DFT-PBEsol gives a phosphorus atom occupying a nitrogen lattice site (P_N) in WC-type NbN [P6̄m2, hexagonal] (on 1 of 18 sublattice sites) a lattice constant a of 2.962 Å, a lattice constant c of 2.881 Å, a mean distance from the doped site to its 6 nearest neighbours of 2.340 Å and a change in volume per atom of 2.695 %.

DFT-r2SCAN predicts that a (100)-oriented surface of D022 NbPd₃ (5.8 Å thick film) (remark: doubtful: it includes the strain energy of another functional's geometry) has a surface energy of 2.26 J/m2.